Simulation summary

Y2Ni2Al (Immm, No. 71), on the lattice of Er2Ni2Al / r2SCAN (remark: without LO-TO splitting) / highest-frequency Γ mode without LO–TO splitting: 311 cm⁻¹
GaAlB2As4 (Amm2, No. 38) / HSE06 / computed minimum vertical band gap: 1.408 eV
TaW2MoP4 (P-6m2) / PBEsol / electron-phonon resistivity at 300 K: 16.4 μΩ-cm
Li3YAs2 (C2/m, No. 12) / HSE06 / computed VBM–CBM gap: 0.64 eV